hafnium zirconium oxide Hf3ZrO8 (Amm2), uniaxially strained by +2% along [001], zero transverse strain; r2SCAN meta-GGA; theoretical band-gap energy 5.01 eV
tin telluride SnTe, atomically thin sheet; r2SCAN meta-GGA; lowest q = 0 optical phonon frequency ν_opt (minus sign if imaginary) 45.88 cm⁻¹
MnSeTe (P21/c), +2.4% uniaxial strain along [001], other dimensions held; DFT (PBEsol) (remark: doubtful); strain energy Es 4.805 meV/atom
intermetallic Ti2IrCo2Al (Amm2), -0.75% isotropic strain within the (100) plane; DFT (PBEsol); lattice constant a 3.893 Å; lattice parameter b 3.734 Å; lattice parameter c 10.76 Å; calculated density 9.190 g/cm³; average nearest-neighbor distance ⟨dNN⟩ 2.517 Å; shortest Al–X distance (X in the first shell) 2.596 Å
bct Sn (I4/mmm); revPBE; density of states N(E) averaged over approximately EF ± 0.2 eV 0.580 states/eV per atom; ⟨vF⟩ 14.40 10⁵ m/s; modulus of rigidity (Hill average) 10.29 GPa; VRH Young's modulus 28.66 GPa; elastic stiffness c11 49.01 GPa; elastic stiffness c12 41.04 GPa; vs expt.: Sn (I41/amd): shear modulus = 17.2 GPa; Sn (tetragonal, I41/amd): Young's modulus = 49.9 GPa
magnesium zinc selenide Mg3ZnSe4 (P4/mmm); optB88-vdW; elastic stiffness c13 34.58 GPa; elastic stiffness c33 126.8 GPa; elastic stiffness c44 42.21 GPa; ν (Hill average) 0.223; polycrystalline longitudinal elastic wave velocity vl 5.064 km s⁻¹; transverse wave speed cT in a polycrystalline solid 3.025 km s⁻¹
Ru4Ge3Si (R3); DFT (PBEsol); heat of formation -0.41 eV/atom
cuprite (Cu2O), +0.8% isotropic strain within the (110) plane; DFT (PBE); strain energy Es 0.225 meV/atom; mean biaxial stress (tension positive) 0.356 GPa
hexagonal Na3Sb (P63/mmc), +1.6% biaxial strain in the (0001) plane; PET-OMAD-S (machine-learned potential) (remark: without LO-TO splitting); highest optical phonon frequency at Γ 196 cm⁻¹
ruthenium cobalt nickel silicide RuCoNiSi6 (Imm2), sheared by +3% between the [100] and [001] axes; PET-OMat-S (machine-learned potential); strain energy Es 1.347 meV/atom; shear stress component 1.048 GPa
intermetallic InGaBi2 (P4/mmm), +1.5% isotropic strain within the (001) plane; MS2; density of states N(E) averaged over approximately EF ± 0.2 eV 0.543 states/eV per atom; ⟨vF⟩ 9.228 10⁵ m/s
Ga3P2N (Cmc21); DFT (PBEsol); volume 16.7 Å³ per atom
Cd3SeTe2 (P-3m1); DFT (PBEsol); density of states N(E) averaged over approximately EF ± 0.2 eV 0.339 states/eV per atom
NaIF2 (R-3m); HSE06@PBE; theoretical direct gap Eg,dir 4.138 eV
Bi2BrICl4, atomically thin sheet, +1.5% equibiaxial in-plane strain; DFT (PBEsol); conduction-band effective mass 0.72 m₀
calcium zinc oxide CaZnO2 (R3m); rigid-ion Morse (force field) (remark: without LO-TO splitting); highest optical phonon frequency at Γ 633 cm⁻¹